PBE0-D3(BJ) gives the gas-phase reaction CI2 → CI + I a reactant C-I distance to the leaving group of 2.073 Å, a Σ(Wiberg-Mayer bond orders) to the leaving ligand of 1.37, a relaxed stretching force constant of the bond being broken of 206 N/m, a net Bader charge on the leaving group in the reactant of 0.18 e and an electronic dissociation energy to frozen fragments of 243 kJ mol⁻¹.